* intermetallic TiWAl10 (space group P312): HSE06 hybrid DFT density of states within about 0.4 eV of the Fermi level 0.268 states/eV per atom, spin polarisation near the Fermi level -39.06 %
* Y4P3Bi (space group Pm-3m), at 0.5 GPa: r2SCAN meta-GGA reflectance at 589 nm 36.28 %, refractive index at 589 nm 3.268, extinction coefficient at 589 nm 1.516, refractive index at 193 nm 1.687, extinction coefficient at 193 nm 2.050
* In2GaAl2As5 (space group I-4m2), on the lattice of In2GaAl2Sb5: r2SCAN meta-GGA shear modulus (Hill average) 25.97 GPa, Young's modulus (Hill average) 51.77 GPa, elastic constant C11 53.19 GPa, elastic constant C12 -3.80 GPa, elastic constant C13 1.89 GPa, elastic constant C33 47.91 GPa
* GeSn4S2Te3 (space group I4/mmm): HSE06 hybrid DFT energy of formation -0.2 eV/atom
* intermetallic La2Au6Al (space group P-3m1): r2SCAN meta-GGA energy of formation -0.7 eV/atom
* CrMn2Cu (space group Fm-3m): r2SCAN meta-GGA density 6.965 g/cm³, mean distance to the nearest neighbour 2.594 Å, lattice constant a 5.990 Å, mean distance from the Cu site to its 8 nearest neighbours 2.594 Å
* He (space group P63/mmc), at 1.5 GPa: rVV10 bulk modulus 9 GPa
* HfZrIr2Co2Pb2 (space group P-4m2): DFT (PBEsol) net moment 0.2 μB/atom
* ZnN6 (zinc nitride) (space group C2): PET-MAD-S 1.6+D3(BJ) (machine-learned potential) shear modulus (Hill average) 8.16 GPa, Young's modulus (Hill average) 21.68 GPa, Poisson's ratio (Hill average) 0.328, longitudinal speed of sound in a polycrystal 3.538 km/s, transverse speed of sound in a polycrystal 1.790 km/s, elastic Debye temperature 248.4 K
* Fe2Sn (space group P-3m1): PET-OMat-S (machine-learned potential) bulk modulus 105 GPa
* Ga2F3 (gallium fluoride) (space group C2/m), at 16 GPa: GLLB-SC mean electron mass 0.51 m_e
* intermetallic Au12Zn3Cu (space group Im-3m), +2.4% biaxial strain in the (001) plane, other dimensions held: DFT (PBEsol) (remark: doubtful: the k-mesh, or the interpolation on it, may be too coarse) density of states within about 0.4 eV of the Fermi level 0.332 states/eV per atom
* NbSnSe4 (niobium tin selenide), 2D sheet, +1% biaxial strain in its plane: DFT-LDA work function 5.7 eV
* intermetallic Y2PdMn3Al4 (space group P-4m2): AM05 density of states within about 0.2 eV of the Fermi level 0.872 states/eV per atom, spin polarisation near the Fermi level -20.94 %, largest spin moment on one atom 3.253 μB
* intermetallic BaIrRh2In4 (space group R-3m), +3% biaxial strain in the (11-20) plane: r2SCAN+SOC density of states within about 0.2 eV of the Fermi level 0.542 states/eV per atom
* Sr3Ga3Ge2TaO14 (space group P321), +3% biaxial strain in the (0001) plane: HSE06 hybrid DFT mean electron mass 0.41 m_e